At the r²SCAN+rVV10 level, phosphorus heptabromide in Pnma, #62 shows a shear modulus of 3.7 GPa, a Young's modulus of 10.1 GPa, a Poisson's ratio (μ) of 0.36, a calculated density of 3.82 g/cm^3, an inverse volume compressibility of 10.8 GPa and a universal anisotropy index A^U of 1.1.
According to r2SCAN, Sr$_2$PtScO$_6$ in Fm$\bar{3}$m, #225 has a Pt 5d orbital occupancy per atom of 7.2, a band center ε_5d − E$_F$ of occupied Pt states of -4.74 eV, a Sc 3d orbital occupancy per atom of 1.3, a band center ε_3d − E$_F$ of occupied Sc states of -3.40 eV, an O 2p orbital occupancy per atom of 5.0 and a band center ε_2p − E$_F$ of occupied O states of -2.81 eV.
Experiment gives Rb2S5 (P212121) a density of 2.618 g/cm³ (orthorhombic). At the r²SCAN+rVV10 level, rubidium pentasulfide in P2$_1$2$_1$2$_1$, #19 shows a shear modulus of 8.4 GPa, a Young's modulus of 21.4 GPa, a Poisson's ratio (μ) of 0.28, a calculated density of 2.83 g/cm^3, an inverse volume compressibility of 16.2 GPa and a universal anisotropy index A^U of 0.26.
At the r²SCAN+rVV10 level, CsEr$_6$CI$_{12}$ in R$\bar{3}$, #148 shows a V$_{zz}$ at the Cs nucleus of -1.11 ×10²¹ V/m², an EFG asymmetry parameter η at the Cs site of 0.00, a magnitude of the Cs quadrupole coupling constant of 0.092 MHz, a maximum cesium nuclear quadrupole resonance (NQR) frequency of 0.020 MHz, a V$_{zz}$ at the C nucleus of 0.106 ×10²¹ V/m² and an EFG asymmetry parameter η at the C site of 0.00.
At the r2SCAN level, LaRhAs$_2$ in R$\bar{3}$m, #166 shows a real permittivity ε′ at 633 nm of 4.3 and an imaginary part of the dielectric function at 633 nm of 20.
According to r²SCAN+rVV10, K2ErYTe4 in P2/m has a volume of 35 Å^3/atom.
At the r²SCAN+rVV10 level, BiIrBr$_6$ in C2, #5 shows an electron band mass of 1.50 m_e.
At the HSE06 level, Ag$_2$PbMgCl$_6$ in R3, #146 shows a calculated energy band gap of 4.4 eV.
According to r²SCAN shifted to the HSE06 gap+SOC, Cs4Ac3BiS8 in R-3m has a direct optical absorption onset E$_{onset}$ at 1 μm⁻¹ of 2.99 eV, a calculated excess of the optical onset over the energy gap of 0.11 eV, a direct optical absorption onset E$_{onset}$ at 10 μm⁻¹ of 3.08 eV, an α$_{dir}$(589 nm) of 0.00 per μm and a η$_{max}$ of an ideal 0.5 μm thick solar cell (direct transitions only) of 4.5 %.
According to r2SCAN, TiNbPdCu in P4mm, #99 has a mean atoms-in-molecules (AIM) basin volume for Ti of 10.5 Å³, a mean atoms-in-molecules (AIM) basin volume for Nb of 18.2 Å³, a mean atoms-in-molecules (AIM) basin volume for Pd of 18.7 Å³ and a mean atoms-in-molecules (AIM) basin volume for Cu of 13.7 Å³.
At the HSE06 level, KBa$_2$MnCl$_8$ in P$\bar{1}$, #2 shows a largest absolute integrated magnetization in any Mn atomic sphere of 3.74 Bohr magnetons.
At the r2SCAN level, Ag$_2$Au$_3$Sb in Cmmm, #65 shows a V$_{zz}$ at the Ag nucleus of -2.76 ×10²¹ V/m², an EFG asymmetry parameter η at the Ag site of 0.07, a V$_{zz}$ at the Sb nucleus of -6.33 ×10²¹ V/m², an EFG asymmetry parameter η at the Sb site of 0.09, a magnitude of the Sb quadrupole coupling constant of 83.1 MHz and a maximum antimony nuclear quadrupole resonance (NQR) frequency of 24.9 MHz.